ordered Hf0.25Zr0.25Ti0.5PdCuAl [No. 121] / PET-MAD-S 1.6 (machine-learned potential) / energy of mixing from HfTiPd2Cu2Al2 and ZrTiPd2Cu2Al2 in the P-4m2 structure: 0.291 meV/atom